Simulation summary

We ran r²SCAN+D3(BJ) on HfPt2S5Se [P3m1, No. 156] and found that its theoretical density is 7.401 g cm⁻³, its mean nearest-neighbour distance is 2.451 angstrom, its cell length a is 3.590 angstrom, its unit cell dimension c is 16.24 angstrom and its ⟨d⟩ from the Hf site to its 6 NNs is 2.582 angstrom.
When CsLuInF7 [Amm2, No. 38] is calculated with r2SCAN meta-GGA, the theoretical density is 5.643 g cm⁻³, the mean nearest-neighbour distance is 2.230 angstrom, the cell length a is 4.269 angstrom, the b is 6.772 angstrom, the unit cell dimension c is 11.31 angstrom and the ⟨d⟩ from the In site to its 7 NNs is 2.151 angstrom.
When VZr2S3Se3 [P3m1, No. 156] is calculated with rVV10, the theoretical density is 4.558 g cm⁻³, the mean nearest-neighbour distance is 2.587 angstrom, the cell length a is 3.657 angstrom, the unit cell dimension c is 17.82 angstrom and the ⟨d⟩ from the Zr site to its 6 NNs is 2.608 angstrom.
When L12 Fe3Ga (+2% equibiaxial strain in (001)) is calculated with r2SCAN meta-GGA, the theoretical density is 8.111 g cm⁻³, the mean nearest-neighbour distance is 2.559 angstrom, the shortest Fe nearest-neighbour distance is 2.559 angstrom, the largest Fe–ligand distance in the first coordination shell is 2.626 angstrom and the strain perpendicular to the (001) plane is -3.272 %.
We ran r2SCAN meta-GGA on KRhSe2 [R-3m, No. 166] and found that its theoretical density is 5.448 g cm⁻³, its mean nearest-neighbour distance is 2.708 angstrom, its cell length a is 3.853 angstrom, its unit cell dimension c is 21.34 angstrom and its ⟨d⟩ from the K site to its 6 NNs is 3.229 angstrom.
We ran r²SCAN+D3(BJ) on VS2 [P63mc] (remark: not the ground state; doubtful) and found that its theoretical density is 3.736 g cm⁻³, its mean nearest-neighbour distance is 2.335 angstrom, its cell length a is 3.171 angstrom, its unit cell dimension c is 11.74 angstrom and its ⟨d⟩ from the V site to its 6 NNs is 2.335 angstrom.
When W2Co [Fmmm, No. 69] is calculated with r2SCAN meta-GGA, the theoretical density is 16.90 g cm⁻³, the mean nearest-neighbour distance is 2.534 angstrom, the cell length a is 3.476 angstrom, the b is 4.049 angstrom, the unit cell dimension c is 11.91 angstrom and the ⟨d⟩ from the Co site to its 14 NNs is 2.765 angstrom.
We ran HSE06 hybrid DFT on GeSiO4 [I-4, No. 82] and found that its theoretical density is 2.884 g cm⁻³, its mean nearest-neighbour distance is 1.636 angstrom, its cell length a is 5.039 angstrom, its unit cell dimension c is 7.470 angstrom and its ⟨d⟩ from the Ge site to its 4 NNs is 1.728 angstrom.
We ran r2SCAN meta-GGA on RhVO4 [I41md] and found that its theoretical density is 5.956 g cm⁻³, its mean nearest-neighbour distance is 1.851 angstrom, its cell length a is 6.483 angstrom, its unit cell dimension c is 5.781 angstrom and its ⟨d⟩ from the V site to its 6 NNs is 1.897 angstrom.
We ran r2SCAN meta-GGA on Sc6Ir3Ni2Pd [Cmmm, No. 65] and found that its theoretical density is 8.979 g cm⁻³, its mean nearest-neighbour distance is 2.748 angstrom, its cell length a is 4.508 angstrom, its b is 13.52 angstrom, its unit cell dimension c is 6.497 angstrom and its mean separation ⟨d⟩ between palladium and its 14 closest neighbors is 2.972 angstrom.
We ran r2SCAN meta-GGA on In4N3As [P3m1, No. 156] and found that its theoretical density is 6.553 g cm⁻³, its mean nearest-neighbour distance is 2.222 angstrom, its cell length a is 3.690 angstrom, its unit cell dimension c is 12.38 angstrom and its ⟨d⟩ from the N site to its 4 NNs is 2.204 angstrom.
We ran r2SCAN meta-GGA on MoW3Ge8 [Immm, No. 71] and found that its theoretical density is 11.29 g cm⁻³, its mean nearest-neighbour distance is 2.665 angstrom, its cell length a is 4.700 angstrom, its b is 8.180 angstrom, its unit cell dimension c is 9.399 angstrom and its mean separation ⟨d⟩ between tungsten and its 10 closest neighbors is 2.712 angstrom.
We ran r2SCAN meta-GGA on Sr2AgAs [R-3m, No. 166] and found that its theoretical density is 4.343 g cm⁻³, its mean nearest-neighbour distance is 3.173 angstrom, its cell length a is 4.620 angstrom, its unit cell dimension c is 22.22 angstrom and its ⟨d⟩ from the As site to its 6 NNs is 3.090 angstrom.
When La2AsTe [R3m, No. 160] is calculated with r2SCAN meta-GGA, the theoretical density is 6.187 g cm⁻³, the mean nearest-neighbour distance is 3.109 angstrom, the cell length a is 4.380 angstrom, the unit cell dimension c is 23.28 angstrom and the ⟨d⟩ from the La site to its 6 NNs is 3.194 angstrom.
We ran r2SCAN meta-GGA on CdPb2SeTe2 [I-4m2] and found that its theoretical density is 5.823 g cm⁻³, its mean nearest-neighbour distance is 2.912 angstrom, its cell length a is 4.802 angstrom, its unit cell dimension c is 21.29 angstrom and its ⟨d⟩ from the Pb site to its 4 NNs is 3.053 angstrom.
We ran r2SCAN meta-GGA on AgAlSe2 [Pmn2_1, No. 31] and found that its theoretical density is 4.881 g cm⁻³, its mean nearest-neighbour distance is 2.404 angstrom, its cell length a is 4.052 angstrom, its b is 8.396 angstrom, its unit cell dimension c is 5.855 angstrom and its mean separation ⟨d⟩ between selenium and its 4 closest neighbors is 2.538 angstrom. In experiments on AgAlSe2 (chalcopyrite, I-42d), the density is 5.07 g/cm³ (X-ray).
We ran r2SCAN meta-GGA on Rb2BaSrI6 [R3] and found that its theoretical density is 3.626 g cm⁻³, its mean nearest-neighbour distance is 3.381 angstrom, its cell length a is 8.977 angstrom, its unit cell dimension c is 22.78 angstrom and its mean separation ⟨d⟩ between rubidium and its 6 closest neighbors is 3.733 angstrom.
We ran r2SCAN meta-GGA on CaIrMnSi2 [I-4m2] and found that its theoretical density is 6.904 g cm⁻³, its mean nearest-neighbour distance is 2.544 angstrom, its cell length a is 3.989 angstrom, its unit cell dimension c is 10.38 angstrom and its ⟨d⟩ from the Mn site to its 4 NNs is 2.410 angstrom.
We ran GGA-PBEsol on Ca3Ir2Au [P4/mmm, No. 123] and found that its theoretical density is 9.708 g cm⁻³, its mean nearest-neighbour distance is 2.927 angstrom, its cell length a is 3.278 angstrom, its unit cell dimension c is 11.17 angstrom and its ⟨d⟩ from the Ir site to its 8 NNs is 2.914 angstrom.
We ran r2SCAN meta-GGA on PtB [P4/nmm, No. 129] and found that its theoretical density is 14.74 g cm⁻³, its mean nearest-neighbour distance is 2.125 angstrom, its cell length a is 3.010 angstrom, its unit cell dimension c is 5.119 angstrom and its ⟨d⟩ from the Pt site to its 4 NNs is 2.125 angstrom. In experiments on PtB (P63/mmc), the density is 17.253 g/cm³ (X-ray).
We ran r2SCAN meta-GGA on Sc2In3N5 [Imm2, No. 44] and found that its theoretical density is 5.544 g cm⁻³, its mean nearest-neighbour distance is 2.122 angstrom, its cell length a is 3.508 angstrom, its b is 17.41 angstrom, its unit cell dimension c is 4.948 angstrom and its ⟨d⟩ from the In site to its 4 NNs is 2.166 angstrom.
When ScAsS3 [R3c] is calculated with r2SCAN meta-GGA, the theoretical density is 2.967 g cm⁻³, the mean nearest-neighbour distance is 2.349 angstrom, the cell length a is 6.657 angstrom, the unit cell dimension c is 18.91 angstrom and the ⟨d⟩ from the As site to its 6 NNs is 2.740 angstrom.
We ran HSE06 hybrid DFT on SrLaAuS3 [Cmcm] and found that its theoretical density is 5.825 g cm⁻³, its mean nearest-neighbour distance is 2.658 angstrom, its cell length a is 4.119 angstrom, its b is 13.34 angstrom, its unit cell dimension c is 10.78 angstrom and its ⟨d⟩ from the La site to its 6 NNs is 2.920 angstrom.
When Pb2Si3Ge5 [R3m] is calculated with r2SCAN meta-GGA, the theoretical density is 5.689 g cm⁻³, the mean nearest-neighbour distance is 2.461 angstrom, the cell length a is 4.121 angstrom, the unit cell dimension c is 51.30 angstrom and the ⟨d⟩ from the Pb site to its 4 NNs is 2.660 angstrom.